Computed values

Ta on Hf's site next to interstitial H in HfZrO4 [Pc] (an ordered alloy, in its lowest form at each charge) was studied in DFT-HSE06 (remark: the supercell may bias an open shell's anisotropy; a charge isn't stable at this strain; not checked against measurements), where its change in formation energy at +2% biaxial strain in the (001) plane (charge -1, Fermi level at the valence band top) equals 74 meV.